| Compound | Space group | System | Method | Remark | Result |
|---|---|---|---|---|---|
| Pd in place of one Co atom 0.7 Å below the Si-terminated CoSi2(111) surface | - | - | RPBE on rescaled rev-vdW-DF2 geometries | the same calculation in rev-vdW-DF2 missed its lab check on pure metals; the thin clean slab is slightly more stable with its upper planes slid | substitution energy (Pd taken from solid Pd, Co returned to ferromagnetic solid Co) 0.07 eV; segregation energy (from the like site 3.8 Å deep, negative if this site is favored) -0.56 eV |
| interstitial Au in amorphous Pd80Si20 | - | optimized from starting points in the largest free-volume pockets, avg. over sites | r²SCAN | not checked against measurements; a learned potential made the glass | solution energy (against bulk Au) 0.78 eV |
| a free-standing (10-10) film of 12 cation layers cut from α (corundum, R-3c) Al2O3 | - | indexed on a 4.8 × 4.8 × 13.0 Å cell, with 2 × (O replaced by 2 F) on each face per 62 Å² cell | r2SCAN+rVV10 | not checked against measurements | magnitude of the difference between its faces' vacuum levels 0.00 eV |
| iridium oxide (IrO2) | P42/mnm | vacancy-mediated Li diffusion, substitutional on the Ir site, paired with V_Ir | PBEsol on r2SCAN geometries | the same calculation in r2SCAN missed its lab check; a structure wasn't relaxed in its final electronic state | activation energy of diffusion at a fixed vacancy concentration 4.33 eV |
| Mo at the W(001)/TiN(001) coincidence interface | - | solute coverage 1 atom per 0.80 nm², 8:9 coincidence cell, 45° rotation, TiN strained -0.2% and -0.2% | r²SCAN | not checked against measurements; an idealized interface, with no sites tried inside the TiN | free-surface segregation energy from a substitutional site in bulk W (negative if bound) (solute on the W fracture surface) -0.79 eV |
| Ti-O bond-breaking step in wet etching of TiO2 (modeled by the Ti(OH)F2-OTi(OH)3 cluster) by liquid water | - | pure-water hydrolysis, 3 explicit water molecules added | B3LYP-D4/C-PCM | this method missed its lab check; the metal has fewer neighbors than in many solids, so may react far more easily than its film; the metal may hold too few waters; ωB97M-V's barriers on metals are below measured ones; forms with a further bridge, which can be much lower, were left out | Gibbs energy rise at 25 °C (between the two points that set ωB97M-V's barrier) 17.4 kJ/mol |
| amorphous In-Zn oxide (In:Zn = 2:1) | - | O atom (bonded to 2 In and 1 Zn; 2.89 Å from the defect) at an O vacancy holding two H (charge +2; as one H on metal and a hydroxyl; the missing O was bonded to 4 In; nearest metals In at 1.9 Å, In at 2.4 Å, In at 2.5 Å, In at 2.9 Å and Zn at 3.5 Å) | r²SCAN | such values missed their lab check; a learned potential made the glass | quadrupole coupling C_Q of ¹⁷O 4.72 MHz; field-gradient asymmetry η 0.53 |
| ruthenium (Ru) | P63/mmc | randomly placed Hf atoms on Ru sites, c = 12.0/100 per lattice site | PBEsol | - | density of states at the Fermi level 0.85 states/(eV atom) |